Simulation summary

NbPBr (P-6m2) (-0.5% biaxial strain in the (0001) plane) was studied in PBE+D3(BJ), where its density of electronic states g(E) within roughly 0.4 eV on either side of the Fermi level equals 0.669 states/eV per atom, its strain energy Es equals 0.541 meV/atom and its ⟨σ∥⟩ (tension positive) equals -0.849 GPa.
Within SCAN, orthorhombic MoNbS4 (Cmmm) is found to have a calculated band gap of 0.00 eV.
triclinic Co2CuPtAl4 (P1) (+1.6% [001] uniaxial strain, lateral dimensions fixed) was studied in r2SCAN, where its density of electronic states g(E) within roughly 0.2 eV on either side of the Fermi level equals 0.651 states/eV per atom, its strain energy Es equals 2.723 meV/atom and its uniaxial stress (tension positive) equals 4.239 GPa.
Within PBE, rhombohedral YAl4N5 (R-3m) ((10-10)-plane biaxial strain: -1%) is found to have a lattice parameter c of 36.53 angstrom, a ρ of 4.652 g cm⁻³, an average nearest-neighbor distance ⟨dNN⟩ of 2.086 angstrom, a minimum first-shell distance around Y of 2.297 angstrom, a maximum first-shell bond length around yttrium of 2.304 angstrom and a lattice strain Δd/d0 of the (10-10) planes of 0.591 %.
cubic Rb2BiNbO6 (Fm-3m) was studied in LDA, where its atomic volume equals 13.8 A^3/atom.
Within r2SCAN, rhombohedral InGaNAs (R3m) is found to have a ρ of 5.979 g cm⁻³, an average nearest-neighbor distance ⟨dNN⟩ of 2.135 angstrom, an a of 3.770 angstrom, a lattice parameter c of 18.52 angstrom and a mean N-site bond distance (CN = 4) of 2.186 angstrom.
GeSiO4 (P21) (-1% biaxial strain in the (001) plane) was studied in PET-OMat-S (machine-learned potential) (remark: without LO-TO splitting), where its highest phonon wavenumber at q = 0 (without LO–TO splitting) equals 1129 cm⁻¹.
Within r2SCAN, In2VPO8 (Amm2) (+3.6% biaxial strain in the (001) plane) is found to have an effective mass of electrons of 0.63 m₀.